Calculated properties

## fully passivated Si(100)-2×1 with one NH2 on each dimer atom along one side of the row and one H on each along the other, band of the rock of CH3 bonded to Si (the highest in wavenumber of 3 such; 3 modes per cell) at the reacting site after the step N-H* + SiMe3(NMe2) → N-SiMe3* + HNMe2, supercell cross-section 1.2 nm²
r2SCAN+rVV10 results
remark: not checked against measurements; this method's intensities are noisy on Si and Ge, and weak ones by twofold or more; the product may have lower forms
infrared intensity per cell for polarization perpendicular to the surface: 38 km/mol

## Q³ α-cristobalite SiO2(101) surface (4.9 SiOH nm⁻²), band of the rock of CH3 bonded to N (the 3rd highest in wavenumber of 3 such; 2 modes per cell) at the reacting site after the step O-H* + Mo(NtBu)2(NMe2)2 → O-Mo(NtBu)2(NMe2)* + HNMe2, supercell cross-section 1.6 nm²
rev-vdW-DF2 results
remark: not checked against measurements; the product may have lower forms
infrared intensity per cell for polarization perpendicular to the surface: 15 km/mol